Within rev-vdW-DF2, the band of the symmetric C-H stretch of CH3 bonded to O (one mode per cell) at the reacting site before the step OMe* → O* + CH3* (earlier: OMe is adsorbed alone) on clean Ru(0001) surface (supercell cross-section 1.0 nm²) (remark: such values missed their lab check in r2SCAN+rVV10) is found to have a harmonic frequency of 2923 1/cm.
the transition state of the gas-phase ligand exchange SiH2Cl2 + SiH4 → SiH3Cl + SiH3Cl (singlet path) was studied in ωB97X-D3(BJ), where its imaginary-mode wavenumber (magnitude) equals 228 1/cm, its length of the additional Si–Si bond between the two reactants equals 2.85 Å, its MBO of the additional inter-reactant Si–Si bond equals 0.22 and its net charge of the first reactant fragment from Hirshfeld population analysis equals -0.12 e.
substitutional As on the Ga site near the interface of Al2O3 on cation-terminated In0.5Ga0.5As(001) (9.3 Å into the In0.5Ga0.5As from interface 2, the lower cation-terminated (001) face of In0.5Ga0.5As against Al2O3, at a site bonded to 4 As) was studied in HISS (remark: one site in one model; shallow levels aren't counted), where its preferred charge state in the p-type limit (Fermi level at the In0.5Ga0.5As VBM) equals 2 e and its stable charge state for the Fermi level at the In0.5Ga0.5As conduction band minimum equals 0.00 e.
Within HSE06 on r²SCAN geometries, a Zn atom (bonded to 5 O at 1.99 to 2.22 Å) in non-crystalline In–Ga–Zn oxide with [In]:[Ga]:[Zn] = 2:1:3 (quenched structure 3, no defects) (remark: such values missed their lab check; a learned potential made the glass) is found to have a C_Q (e²qQ/h) of ⁶⁷Zn of 10.2 MHz.
Within r2SCAN, an O atom (bonded to 3 Ga and 1 Zn; 2.72 Å from the defect) at interstitial H (charge -1; as a hydroxyl; nearest metals Ga at 2.4 Å, Ga at 2.5 Å, In at 2.5 Å, Ga at 3.3 Å and Ga at 3.5 Å) in non-crystalline In–Ga–Zn oxide with [In]:[Ga]:[Zn] = 1:4:1 (remark: not checked against measurements; a learned potential made the glass; the structure isn't a minimum in HSE06; metals trap two of the electrons, and in HSE06 such forms are almost never as stable as charge +1; includes a lasting rearrangement of the glass; without the cell's charged background, about 0.2 eV higher per unit of positive charge; with the core hole its sign may differ) is found to have an O 1s BE shift (initial state only) vs. mean O BE of the defect-free film of 0.09 eV and an O 1s binding energy shift without final-state effects, relative to the same atom in the absence of the defect of 0.20 eV.
Y on Al's site next to interstitial H in alpha-Al2O3 (R-3c) (in its lowest form at each charge) was studied in DD-r²SCAN (remark: not checked against measurements), where its lowest principal value of the elastic dipole tensor for q = -1, EF = E_VBM (positive = expansive) equals 17.8 eV, its elastic dipole tensor, middle principal component, q = -1, EF at VBM, positive if the defect expands the lattice equals 38.9 eV and its P_max(q = -1, EF = E_VBM), largest eigenvalue of the elastic dipole tensor (positive = expansion) equals 38.9 eV.
Rh(CH3C(O)CHC(CH2)O)(acac)2(ads) → Rh(acac)2(ads) + CH3C(O)CHC(CH2)O(ads) on Rh(100) (acac: acetylacetonate) was studied in optB88-vdW//rev-vdW-DF2 (remark: the same calculation in rev-vdW-DF2 missed its lab check; close to its periodic image, so may depend on the cell's size; the barrier may be too low, as DFT didn't follow the whole path), where its Ea from the adsorbed reactant equals 1.05 eV.
Within r2SCAN, Ge_Si-Na_i in low quartz (silica) (M_tot = 0 μ_B at q = +1, M_tot = 1 μ_B at q = 0, metastable state at q = +1) (remark: one charge is never the lowest (negative U)) is found to have a ΔQ (+1/0) of 7.95 amu^½ Å and a maximum ionic displacement between the +1 and 0 charge states of 0.81 Å.
MoOCl3(ads) → MoOCl2(ads) + Cl(ads) on Mo(110) at an O precoverage of 10.7 nm⁻² (cell cross-section 1.12 nm^2) was studied in harmonic transition-state theory on RPBE//rev-vdW-DF2 (remark: the layer rearranges into a higher form than its reference, and a lower one may exist; an adsorbed state may be short-lived; it may split as it lands; a ligand has nearly left the adsorbed molecule; the layer has a lower arrangement that the search missed; may be too fast, as any rise to the separated fragments isn't counted), where its lg(k_fwd/s⁻¹) at 200 °C equals 10.9, its lg(k_fwd/s⁻¹) at 300 °C equals 11.2 and its lg(k_fwd/s⁻¹) at 400 °C equals 11.5.
A periodically ordered alloy containing 1 Sn_Ga per 8 Ga lattice sites in GaAs (gallium arsenide) (F-43m, cubic) (charge-neutral Ga7SnAs8 cell with F-43m symmetry, under [111] uniaxial tensile stress, remaining stresses zero) was studied in r2SCAN, where its transverse strain ε_[1-10] under an applied tensile strain of 15% equals -2.3 %, its transverse strain ε_[1-10] under an applied tensile strain of 16.4% equals -2.4 %, its transverse strain ε_[1-10] under an applied tensile strain of 17.5% equals -2.4 %, its transverse strain ε_[1-10] under an applied tensile strain of 18.1% equals -2.4 %, its transverse strain ε_[1-10] under an applied tensile strain of 18.8% equals -2.4 % and its transverse strain ε_[1-10] under an applied tensile strain of 20% equals -2.4 %.
Within PBE0-D3(BJ)/SMD//B3LYP-D4, HF2⁻-induced Si–C bond scission in Si(OH)3–CH3 (low-k OSG cluster model) in aqueous solution (1 further explicit water, etchant at 1 mol/L, associative path) (remark: this method missed its lab check; B3LYP-D4 and ωB97M-V disagree, so the saddle may be misplaced; with so few waters the barrier may be far off) is found to have a Δ‡G at 25 °C (greatest increase from the reactants or any preceding local minimum) of 153.0 kJ mol⁻¹ and a base-10 logarithm of the per-bond Eyring rate in s⁻¹ at 25 °C and an etchant concentration of 1 mol L⁻¹ of -14.0.
SiH2I2 adsorbed on Si-terminated PtSi(011) (axes b < a < c) precovered with 4.4 PF3 per nm² (1.58 nm² cell) was studied in rev-vdW-DF2 (remark: the layer has a lower arrangement that the search missed; the search may have missed a lower arrangement of the layer), where its net QTAIM charge on the adsorbate equals 0.04 e, its change in work function due to adsorption equals 0.24 eV and its highest adsorbate normal-mode frequency (harmonic approximation) equals 2195 1/cm.
Within LAK on r²SCAN geometries, an O atom (bonded to 5 Zn; 3.34 Å from the defect) at interstitial H (charge +1; as a hydroxyl; nearest metals Zn at 2.3 Å, Zn at 2.4 Å, In at 2.5 Å, Zn at 2.5 Å and Zn at 2.6 Å) in amorphous InZnO_x (In/Zn = 1/2) (remark: such values missed their lab check; a learned potential made the glass) is found to have a ¹⁷O quadrupolar coupling constant C_Q of 2.34 MHz.
Within r²SCAN+rVV10, HfS2 (hafnium disulfide) (P-3m1, trigonal) (1T, tension along [2-1-10], other stresses relaxed) (remark: not checked against measurements; in r2SCAN+rVV10 an instability sets in before the peak) is found to have an engineering strain corresponding to the ideal tensile strength of 25 %.
an extra Ni atom in amorphous Zn2SiO4 (mean over cells' lowest sites) was studied in HSE06 on r²SCAN geometries (remark: not checked against measurements; a learned potential made the glass), where its E(+2/+3) - E_VBM equals 0.35 eV and its E(+1/+2) - E_VBM equals 3.21 eV.
Within PBEsol on r²SCAN geometries, Zn on Ir's site in IrO2 (P42/mnm) (remark: not checked against measurements) is found to have a dissolution energy of Zn with elemental bulk Zn and Ir as reference states of -1.00 eV.
Within ωB97M-V//r²SCAN+rVV10, the ligand transfer F* + SiCl2(CH3)2 → Cl* + SiFCl(CH3)2, which hands Cl to a top Zr atom (originally bonded to 6 F) on β-ZrF4(-111) (1.80 nm² cell) (remark: not checked against measurements) is found to have an initial-state adsorption energy E_ads (negative values indicate binding) of -0.72 eV, a reaction energy from the separated reactants to the separated products of -0.16 eV, a reaction energy to the adsorbed products, referenced to the separated reactants, excluding desorption of -0.71 eV and an energy of the desorbed gaseous product relative to its adsorbed state of 0.55 eV.
the elementary step Si2H6* → SiH3SiH2* + H* on the Si termination of TaSi2(10-12) at 15.7 nm⁻² F precoverage (cell cross-section 1.53 nm^2) was studied in harmonic transition-state theory on r²SCAN+rVV10//rev-vdW-DF2 (remark: the same calculation in rev-vdW-DF2 missed its lab check on clean surfaces' barriers; the surface itself rearranges; the layer rearranges into a lower form than its reference; it may split as it lands; the layer has a lower arrangement that the search missed; counts from the reactant's rearranged layer; the search may have missed a lower arrangement of the layer; may include a further rebuilding of the surface), where its lg(k_fwd/s⁻¹) at 200 °C equals 4.6, its lg(k_fwd/s⁻¹) at 300 °C equals 6.0 and its lg(k_fwd/s⁻¹) at 400 °C equals 7.0.
The reaction SiH2I2(g) → SiH2I* + I* (dissociative adsorption; SiH2I goes to the Ge rest atom and I to the Ge adatom) at an adatom and the nearest rest atom (bare Ge and bare Ge) on clean Ge(111)-2×2 with adatoms (1.66 nm² cell) was studied in transition-state theory on HSE06-D3(BJ)//r²SCAN+rVV10 (remark: r2SCAN+rVV10 missed its lab check on barriers), where its log10 of the reaction rate per free site in s⁻¹ from the gas at 1 Torr and 500 °C equals 3.9, its common logarithm of the rate constant in s⁻¹ for the adsorbed reactant to cross the barrier at 300 °C equals 10.3, its common logarithm of the rate constant in s⁻¹ for the adsorbed reactant to cross the barrier at 400 °C equals 10.6 and its common logarithm of the rate constant in s⁻¹ for the adsorbed reactant to cross the barrier at 500 °C equals 10.7.
Within r²SCAN + one-dimensional multiphonon theory with HSE06 coupling, F_O-V_In in bixbyite indium oxide (Ia-3, cubic) (6-fold O-coordinated In site, mean distance 2.19 Å, total magnetic moment 1 μB for q = -1 and 0 μB for q = -2) (remark: one charge is never the lowest (negative U); other routes probably dominate; such values missed their lab check badly, and real capture can be far faster) is found to have an electron capture cross-section σn at 300 K via direct multiphonon emission, defect charge q = -1 before capture of 4.9e-19 cm².
Within HSE06 ΔSCF, a C atom (bonded to 3 Si at 1.79 to 1.81 Å; 2.8 Å from the defect's centre; 0.8 Å into the 4H-SiC from the interface) at C on Si's site (charge -1; spin moment 1 μB; 2.3 Å into the 4H-SiC from the interface) in a stack of SiO2 layer on the 4H-SiC(1-100) surface (remark: atoms' shifts narrowly missed their lab check; one small model of the interface; the mean of any spin-split line) is found to have a C 1s binding energy shift with respect to the average in the interior of defect-free 4H-SiC of -2.25 eV.
An O atom (neighbours In at 2.09 Å (which has 5 O), In at 2.13 Å (6 O), In at 2.22 Å (6 O), In at 2.23 Å (6 O)) in amorphous InZnO_x (In/Zn = 2/1) (no defects, quench #2, broadening = 1 eV, energy calibrated to expt. ZnO peak) was studied in r²SCAN with half a core hole (remark: not checked against measurements; a learned potential made the glass), where its σ_peak (O K-edge absorption, 1st of 3 peaks) equals 1.38 Mb, its peak absorption cross section at the oxygen K edge (2nd peak out of 3) equals 1.01 Mb and its σ_abs at the 3rd of 3 O K-edge peaks equals 0.81 Mb.
Within RPBE at r²SCAN's lattice, Si on B's site next to a vacancy of B in BN (F-43m) (charge 0, Cs symmetry) is found to have a mean separation of the defect's silicon atom from 2 neighbouring nitrogen atoms of 1.668 Å.
Within HSE06, Fe_Mo in 2H-molybdenum diselenide (remark: a charge may not be stable; this method missed its lab check) is found to have a minimum stable charge state of -4 e.